Computed values

We ran rev-vdW-DF2 on adsorbed Ta(HCl)NCl4 on ε-TaN(10-11) (N termination) (remark: some starts fell apart, so it may be short-lived) and found that its shortest tantalum-tantalum bond from adsorbate to surface is 3.28 angstrom, its d_min(Cl–Ta), adsorbate Cl to surface Ta is 2.57 angstrom, its d_min(N–Ta), adsorbate N to surface Ta is 2.09 angstrom, its longest intra-adsorbate Ta-Cl bond length is 3.04 angstrom, its intra-adsorbate Cl–H bond length is 1.30 angstrom and its intra-adsorbate Ta–N bond length is 1.81 angstrom.
We ran rev-vdW-DF2 on Ta(CH3)Cl4 adsorbed on Al-terminated Al3Ta(110) and found that its shortest tantalum-tantalum bond from adsorbate to surface is 3.01 angstrom, its d_min(Ta–Al), adsorbate Ta to surface Al is 3.10 angstrom, its d_min(Cl–Al), adsorbate Cl to surface Al is 2.33 angstrom, its intra-adsorbate Ta–C bond length is 2.27 angstrom, its intra-adsorbate C–H bond length is 1.10 angstrom and its longest intra-adsorbate Ta-Cl bond length is 2.51 angstrom.